DFT results

Sr2Si3 (space group Cmcm) by r²SCAN -> formation energy -0.45 eV/atom